{"compound": "Al₄As₂Se₃", "space_group": "#62", "method": "r2SCAN+rVV10", "V/N [Å^3/atom]": 23.1}
{"compound": "Dy2Ti2O7", "space_group": "C2/m", "method": "B3LYP", "remark": "4f levels left out", "theoretical direct band gap [eV]": 5.95}
{"compound": "Hf7Si", "space_group": "Fmmm", "method": "r2SCAN meta-GGA", "ρ_calc [g/cm^3]": 12.65, "energy relative to competing phases [meV per atom]": 49, "E_coh [eV atom⁻¹]": 6.40, "total density of states (TDOS) at EF [per eV per atom]": 0.49}
{"compound": "Mn₆WO₁₂", "space_group": "#148", "system": "(101̄0) surface plane", "method": "r2SCAN meta-GGA", "surface energy σ [J/m^2]": 0.71}
{"compound": "V₆Mo₃C₈", "space_group": "#193", "method": "r2SCAN meta-GGA", "V/N [Å^3/atom]": 10.0}
{"compound": "GeSbSe₄", "space_group": "#12", "method": "r2SCAN+rVV10", "enthalpy of formation [eV atom⁻¹]": -0.14}
{"compound": "PtTi2Te4", "space_group": "C2/m", "method": "r2SCAN+rVV10", "ρ_calc [g/cm^3]": 7.99, "energy relative to competing phases [meV per atom]": 133, "E_coh [eV atom⁻¹]": 4.38, "total density of states (TDOS) at EF [per eV per atom]": 0.43}
{"compound": "MgGeAs₂ (magnesium germanium diarsenide)", "space_group": "#156", "method": "r2SCAN+rVV10", "ρ_calc [g/cm^3]": 4.37, "energy relative to competing phases [meV per atom]": 219, "E_coh [eV atom⁻¹]": 3.14, "total density of states (TDOS) at EF [per eV per atom]": 0.28}
{"compound": "MnFe₂Ni₉", "space_group": "#164", "method": "r2SCAN meta-GGA", "V/N [Å^3/atom]": 11.0}
{"compound": "BaLaO₂", "space_group": "#164", "method": "r2SCAN meta-GGA", "ρ_calc [g/cm^3]": 5.72, "energy relative to competing phases [meV per atom]": 85, "E_coh [eV atom⁻¹]": 5.83, "total density of states (TDOS) at EF [per eV per atom]": 0.26}
{"compound": "MnVSiO₄", "space_group": "#62", "method": "r2SCAN+U", "shear modulus G [GPa]": 57, "modulus of elasticity in tension [GPa]": 150}
{"compound": "Cu₂NiCl₆", "space_group": "#12", "method": "r2SCAN+U", "net spin moment [μB per atom]": 0.00}
{"compound": "Nb₃P₄", "space_group": "#12", "method": "r2SCAN+rVV10", "V/N [Å^3/atom]": 17.8}
{"compound": "Cu₂MgSnS₄ (copper magnesium tin sulfide)", "space_group": "#82", "system": "light: sun, lifetime: 1, gap: HSE06, bands: semilocal", "method": "a photovoltaic cell's simulation (drift-diffusion, with HSE06's gap and AMSET on r2SCAN's bands)", "solar cell efficiency [%]": 18.4, "open-circuit voltage under solar illumination [V]": 0.88, "short-circuit current per unit incident power under solar illumination [mA/W]": 262, "FF (solar illumination) [%]": 80}
{"compound": "TiNb₂Fe₂Ru₂Ga", "space_group": "#115", "method": "DFT (PBEsol)", "incompressibility [GPa]": 228}
{"compound": "Ca₂PbTe₃", "space_group": "#139", "method": "r2SCAN+rVV10", "V/N [Å^3/atom]": 32.9}
{"compound": "MoO2Cl", "space_group": "Cm", "system": "(40-1) surface", "method": "r2SCAN+rVV10", "surface energy σ [J/m^2]": 0.15}
{"compound": "ordered Ba₄Mg₀.₅Cd₀.₅ScRuMoO₁₂", "space_group": "#25", "method": "r2SCAN+U+rVV10", "net spin moment [μB per atom]": 0.00}
{"compound": "La2WO5(O2)", "space_group": "P3", "method": "r2SCAN+rVV10", "net spin moment [μB per atom]": 0.00}
{"compound": "Co₃Pt", "space_group": "#123", "method": "r2SCAN meta-GGA", "V/N [Å^3/atom]": 12.2}
{"compound": "Ni₂FeF₇", "space_group": "#123", "method": "r2SCAN+U", "net spin moment [μB per atom]": 0.00}
{"compound": "Ni5GeO4(BO3)2", "space_group": "Pnma", "method": "r2SCAN+U", "V/N [Å^3/atom]": 9.2}
{"compound": "HC(NH₂)₂FeS₂", "space_group": "#2", "method": "r2SCAN+rVV10", "V/N [Å^3/atom]": 12.2}
{"compound": "Sr₂WO₄S", "space_group": "#14", "method": "the learned potential PET-MAD, at its own relaxed structure and not DFT's", "mean atomic volume of the MLFF-optimized structure [Å^3/atom]": 18.48, "formation energy from a machine learning potential at its own optimized geometries [eV atom⁻¹]": -2.664, "ML-potential decomposition energy (negative if stable, all structures relaxed with the same potential) [meV per atom]": 134}